First-principles data

| Formula | Symmetry | System | Theory | Remark | Result |
|---|---|---|---|---|---|
| titanium disilicide (TiSi2) | Fddd | P bound to the Si vacancy, P coordinated by 5 Ti and 9 Si | DFT-r2SCAN | - | lowest of the three local vibrational mode energies of P (host atoms fixed) 28 meV; P LVM energy (middle of 3 modes, fixed host) 30 meV; highest vibrational mode energy ħω of P (host atoms fixed) 39 meV |
| IrAl | Pm-3m | P interstitial, most favorable position, P surrounded by 2 Al and 4 Ir atoms | DFT-r2SCAN | the real crystal is probably full of vacancies, unlike this ideal one | lowest of the three local vibrational mode energies of P (host atoms fixed) 45 meV; P LVM energy (middle of 3 modes, fixed host) 62 meV; highest vibrational mode energy ħω of P (host atoms fixed) 64 meV |
| scandium trialuminide (Al3Sc) | Pm-3m | P bound to the Al vacancy, P coordinated by 4 Sc and 8 Al | DFT-r2SCAN | - | lowest of the three local vibrational mode energies of P (host atoms fixed) 9 meV; P LVM energy (middle of 3 modes, fixed host) 24 meV; highest vibrational mode energy ħω of P (host atoms fixed) 24 meV |
| rhodium metal (Rh) | Fm-3m | P_i migration, highest-energy TS for 3D migration, P neighbors: 4 Rh | DFT-r2SCAN | - | ħω of P (softer of two modes perpendicular to the path, fixed host) 66 meV; energy ħω of the higher of the two P modes transverse to the diffusion path (frozen lattice) 66 meV |